Simulation summary

formula & symmetry & system & theory & remark & result \\
\hline
(0001) surface of β-Si3N4 bearing 6.0 NH2 and 6.0 NH per square nanometer & - & band of the rock of NH2 bonded to Si (the lower in wavenumber of 2 such; 2 modes per cell) at the reacting site after the step N-H* + SiMe3(NMe2) → N-SiMe2(NMe2)* + CH4, cell area 1.5 nm² & r2SCAN+rVV10 & not checked against measurements; the product may have lower forms; less sure, as it couples to atoms that were held & infrared band strength per cell for out-of-plane polarisation 3.6 km/mol \\
reduced-density amorphous InGaZnO4 (ρ = 5.53 g cm⁻³) & - & O atom (bonded to 1 In and 3 Zn; 2.91 Å from the defect) at interstitial H (charge -1; as H on metal; nearest metals Zn at 1.7 Å, Ga at 1.8 Å, Zn at 2.2 Å, Ga at 2.9 Å and Ga at 3.1 Å) & LAK on r2SCAN geometries & such values missed their lab check; a learned potential made the glass; usually not the lowest form at this charge; the sign means little, as η is near 1 & oxygen-17 quadrupolar coupling C_Q 1.55 MHz \\
formation of CH3CH(CH3)O* and an adsorbed hydrogen atom from CH3CH(CH3)OH* on silicon-terminated C49-type TiSi2(021) (Miller indices for a < c < b) & - & - & optB88-vdW//rev-vdW-DF2 & the same calculation in rev-vdW-DF2 missed its lab check & transition-state energy relative to the adsorbed reactant 0.41 eV; apparent activation energy relative to the gas-phase reactant -0.29 eV \\
O vacancy with added S near the interface of SiO2 on Si3N4 & - & 0.2 Å from interface 1 on the amorphous Si3N4 side & r²SCAN & one site in one model; not checked against measurements & detachment energy of sulfur as a free atom, with the charge state staying at 0 4.40 eV; dissociation energy for release of a free S atom, EF = E_VBM of a-Si3N4 4.40 eV; detachment energy of sulfur as a free atom when the Fermi level lies at midgap of amorphous Si3N4 4.40 eV \\
IrSn2 & Fm-3m & - & RPBE + Boltzmann transport with electron-phonon scattering & the same calculation in r2SCAN missed its lab check on Hall coefficients for a constant mean free path & ordinary RH (295 K, B → 0) 3.81 ×10⁻¹⁰ m³/C; 295 K carrier Hall mobility (phonon scattering only) 21 cm²/(V s) \\
dissociation of an isolated LaCl2I molecule into LaCl2 and I⁻ upon capture of a free electron & - & - & B2GP-PLYP-D3(BJ)//ωB97X-D3(BJ) & not checked against measurements & thermochemical threshold at 0 K 1.00 eV \\
the reaction AlClI* → AlI* + Cl* on Al/Ir-terminated IrAl(110) & - & - & harmonic transition-state theory on optB88-vdW//rev-vdW-DF2 & the same calculation in rev-vdW-DF2 missed its lab check on barriers & log10 of the forward rate constant in s⁻¹ at 200 °C 3.7; log10 of the forward rate constant in s⁻¹ at 300 °C 5.2; log10 of the forward rate constant in s⁻¹ at 400 °C 6.2; log10(k_rev/s⁻¹) at 300 °C, per site at unit coverages 8.2 \\
pristine (-111) facet of monoclinic-phase ZrO2 & - & ordered monolayer of the thiol C11H24S (R-SH → RS* + H*, R = undecyl, H* on a surface anion), 1-molecule cell, 2.25 molecules/nm² & r2SCAN+rVV10 on rev-vdW-DF2 geometries & this kind of calculation missed its lab check; such changes were mostly too negative & WF shift vs. uncoated substrate (flat-band vacuum-level step) -0.67 eV \\
two-atom system of uncharged Mo and Pt in free space & - & lowest state found, referenced to the free atoms & scalar-relativistic Hartree-Fock & not checked against measurements & interaction energy at a separation of 0.35 Å 10939.1 eV; interaction energy at a separation of 0.4 Å 7513.3 eV; interaction energy at a separation of 0.45 Å 5232.2 eV; interaction energy at a separation of 0.5 Å 3708.6 eV; interaction energy at a separation of 0.6 Å 2010.4 eV; interaction energy at a separation of 0.7 Å 1164.6 eV \\
RuAl & Pm-3m & Zn migration by the vacancy mechanism, on Ru's site, paired with a vacancy of Ru & optB86b-vdW on r2SCAN geometries & not checked against measurements; an upper bound; activation energies built on it missed their lab check & 3D migration barrier 2.34 eV; highest transition-state energy among the impurity hops, referenced to the ground-state impurity–vacancy complex 1.83 eV \\
the reaction IrF6* + Si* → IrF5* + SiF* on Ir(111) & - & - & optB88-vdW//rev-vdW-DF2 & the same calculation in rev-vdW-DF2 missed its lab check & activation energy relative to the separately adsorbed reactants 0.38 eV \\
W & Im-3m & interstitial C at the 1/2⟨111⟩ edge dislocation, Burgers vector 1/2⟨111⟩, line along ⟨112⟩, glide plane (110), one defect per 7.7 Å of line & GGA-PBEsol & the same calculation in r2SCAN missed its lab check & defect–dislocation interaction energy, with attraction counted as positive 2.06 eV \\
reaction Ru(dmbd)(CO)3* + O* → Ru(CH3C(CH)C(CH2)CH3)(CO)3* + OH* on Ru(10-11) & - & dmbd: 2,3-dimethylbutadiene & optB88-vdW//rev-vdW-DF2 & the same calculation in rev-vdW-DF2 missed its lab check & activation energy relative to the separately adsorbed reactants 1.62 eV \\
gaseous SiH3(NEt2) & - & name: (diethylamino)silane & ωB97M-V without VV10//ωB97X-D3(BJ) & not checked against measurements & static electronic polarizability (αxx + αyy + αzz)/3 13.0 Å3 \\
p(2×2) buckled-dimer reconstruction of clean Si(100) & - & etch step F2(g) → 2 F (each on 1 Si) (F2 breaking its F-F bond), 1.18 nm² surface cell & r2SCAN+rVV10 & not checked against measurements; no saddle was found & activation barrier with respect to the path's initial configuration 0.00 eV \\
zinc-blende GeSi & - & Ge-site Sb, ordered structure, +1 charge state, defect concentration 1×10²⁰ cm⁻³, electron-phonon scattering neglected & r2SCAN + T-matrix and Boltzmann transport & this method missed its lab check on dopants that give free carriers; the real, disordered material conducts heat much less well & phonon thermal conductivity at 300 K with mean free paths limited to 20 nm by boundary scattering 8.93 W m⁻¹ K⁻¹; phonon thermal conductivity at 300 K with mean free paths limited to 100 nm by boundary scattering 20.7 W m⁻¹ K⁻¹; phonon thermal conductivity at 300 K with mean free paths limited to 1000 nm by boundary scattering 42.3 W m⁻¹ K⁻¹ \\
alpha-quartz SiO2 & P3221 & interstitial Pd & DD-RSH-CAM & a lower state may be missing; less sure for a partly filled d or f shell; the host's gap may be too wide; this method missed its lab check & transition level ε(2+/1+) measured from the VBM 3.05 eV; transition level ε(2+/1+) measured down from the CBM 7.88 eV; transition level ε(1+/0) measured from the VBM 6.83 eV; donor ionization energy (1+/0) 4.10 eV \\
Cu(111) slab, initially bare, with Br surface coverage of 13.7 atoms per square nanometre & - & removal of one surface atom as CuBr2(g), 0.66 nm² surface cell & rev-vdW-DF2//r2SCAN+rVV10 & not checked against measurements; a rebuilt layer, which a real surface needn't reach; an upper bound & E_removal (easiest site found, any ligands from the surface) 1.94 eV \\
gas-phase reaction Ir(Me-amd)(cod) + NH3 → Ir(NH2)(cod) + HMe-amd & - & Me-amd: N,N'-dimethylacetamidinato, cod: 1,5-cyclooctadiene & CCSD(T)//PBE0-D3(BJ) & not checked against measurements; a species has a lower, rearranged form & reaction enthalpy change, ΔH_rxn (298 K) 160.3 kJ/mol \\
monoclinic HfO2(001)/amorphous SiO2 stack & - & Hf atom (bonded to 6 O at 2.04 to 2.30 Å and 1 H at 2.07 Å; bonded to the added H; 1.4 Å into the monoclinic HfO2 from the interface) at an O vacancy with added 2 H (charge +2; 0.9 Å into the monoclinic HfO2 from the interface) in a stack & HSE06 ΔSCF & atoms' shifts narrowly missed their lab check; one small model of the interface; the frozen core made Hf's shifts 21% too large in test molecules & Hf 4f core-level shift relative to the same atom in the defect-free structure 0.74 eV \\
PtOBr2 → PtBr2 + O (gas phase) & - & - & PBE0-D3(BJ)//ωB97X-D3(BJ) & not checked against measurements; a ground state's spin is unsure & bond dissociation energy D_0 2.56 eV \\
reaction Mo(acac)* + O* → Mo(CH3C(O)CHC(CH2)O)* + OH* on Mo(111) & - & acac: acetylacetonate & optB88-vdW//rev-vdW-DF2 & this method puts whole depositions too far uphill & ΔE_rxn (species adsorbed separately) 0.03 eV \\
substitutional W on the Hf site in freestanding 1T-HfSe2 monolayer & - & - & r2SCAN+rVV10 & such values missed their lab check & transition level ε(2+/1+) measured from the VBM -0.38 eV; transition level ε(2+/1+) measured down from the CBM 1.33 eV; position of the +2/+1 defect transition level relative to E_vac -6.27 eV; transition level ε(1+/0) measured from the VBM 0.02 eV; donor ionization energy (1+/0) 0.93 eV; position of the +1/0 defect transition level relative to E_vac -5.88 eV \\
dual cation-doped m-HfO2 (P21/c) with Y on 3.12% and Gd on 3.12% of cation sites and charge-compensating vacancies on 1.56% of O sites & - & 0 GPa, Hf30YGdO63 quasirandom supercell, single configuration & HSE & not checked against measurements; 4f levels left out & theoretical E_gap (counting any defect levels) 5.11 eV \\
gas-phase reaction vtms → Si(CH2)(CH3)2 + C2H4 & - & vtms: vinyltrimethylsilane, SiC5H12 & r2SCAN+rVV10//PBE0-D3(BJ) & not checked against measurements & molar enthalpy of reaction at 298 K 222.1 kJ/mol \\
Ni2Al3 & P-3m1 & Ni-on-Al antisite, 2-fold Wyckoff position with site symmetry 3m. & PBEsol + dilute-defect thermodynamics & not checked against measurements & Arrhenius formation energy at 300 °C at exact stoichiometry 2.50 eV; effective formation energy at 300 °C with 0.2 at.% excess Al 3.03 eV; effective formation energy at 300 °C with 0.2 at.% excess Ni 1.63 eV \\
tetragonal (P42/nmc) HfO2 with La on 12.5% of the cation sites and compensating vacancies on 3.12% of the O sites & - & stress-free, one quasi-random Hf28La4O62 cell & r²SCAN & not checked against measurements; the tetragonal cell is distorted, and is tetragonal only on average; nearer to cubic than to tetragonal & pseudocubic short-axis length 5.153 Å; bpc (apc ≤ bpc ≤ cpc) 5.154 Å; largest pseudocubic lattice parameter 5.206 Å \\
gas-phase dissociative ionization e⁻ + MoOCl(OEt) → MoO(OEt) + Cl⁺ + 2 e⁻ & - & - & B2GP-PLYP-D3(BJ)//ωB97X-D3(BJ) & not checked against measurements & thermochemical threshold at 0 K 17.26 eV \\
wurtzite Ga0.75Sc0.25N with compensating vacancies on 2.08% of the cation sites and compensating vacancies on 2.08% of the N sites & - & stress-free, one quasi-random Ga35Sc12N47 cell, lowest unconstrained path found for polarization reversal in 48 formula units & GGA-PBEsol & not checked against measurements & polarisation switching barrier 82.8 meV per formula unit \\
hydrogenated amorphous silicon, with 10% H (modelled as H12Si108) & - & reaction Si-H + H2O → Si-OH + H2 of one molecule with one Si-H bond, at the bond with the lowest transition state found & r2SCAN+rVV10 & barely checked against measurements; a learned potential made the glass; probably about 0.2 eV too low, to judge by coupled cluster on molecules & barrier to reaction from the molecule's energetically most favourable state beside the bond 1.61 eV \\
the reaction CHOH* → HCO* + H* on Rh(111) & - & - & RPBE//rev-vdW-DF2 & - & transition-state energy relative to the adsorbed reactant 0.51 eV \\
the reaction SiH3N(CH3)2* → N(CH3)2* + SiH3* on Si-terminated tetragonal WSi2(112) & - & - & rev-vdW-DF2 & not checked against measurements & ΔE_rxn (species adsorbed separately) -0.57 eV \\